DFT results

Task: estimate the GGA-PBEsol result for the band of the symmetric C-H stretch of CH3 bonded to O (one mode per cell) at the reacting site after the step O-HfCl3* + MeOH → O-HfCl2(OMe)* + HCl (earlier: HfCl4 binds at O-H and loses Cl as HCl) on hydroxylated (101) face of α-cristobalite SiO2 with 4.9 OH nm⁻² present as single silanols (1.6 nm² per periodic cell) (remark: the product may have lower forms).
Answer: mean length of the bonds involved in the stretch 1.105 Å